First-principles data

Within harmonic transition-state theory on r2SCAN+rVV10//rev-vdW-DF2, the elementary step Al(CH<sub>3</sub>)<sub>3</sub>F* + * → Al(CH<sub>3</sub>)<sub>3</sub>* + F* on Ru(0001) (remark: the same calculation in rev-vdW-DF2 missed its lab check on barriers; a bond is so stretched that an adsorbate may be little more than its pieces; a pose with a barely broken bond is lower; only an estimate, as no saddle converged) is found to have a 200 °C forward rate constant, log10(k/s⁻¹) of -1.4, a 300 °C forward rate constant, log10(k/s⁻¹) of 1.3 and a 400 °C forward rate constant, log10(k/s⁻¹) of 3.2. Within harmonic transition-state theory on rev-vdW-DF2, MoO<sub>2</sub>Cl<sub>2</sub>* + H* → MoO<sub>2</sub>Cl* + HCl* on Mo(321) (10.8 H/nm² precoverage) (simulation cell of 1.11 nm² in the surface plane) (remark: this method missed its lab check on clean surfaces' barriers; a pose with a barely broken bond is lower; an adsorbed state may be short-lived; it may split as it lands; the layer rearranges into a higher form than its reference, and a lower one may exist; only an estimate, as no saddle converged; may be too fast, as any rise to the separated fragments isn't counted) is found to have a log10 of the forward rate constant in s⁻¹ at 200 °C, per site at unit coverages of -7.4, a log10 of the forward rate constant in s⁻¹ at 300 °C, per site at unit coverages of -3.6 and a log10 of the forward rate constant in s⁻¹ at 400 °C, per site at unit coverages of -0.9.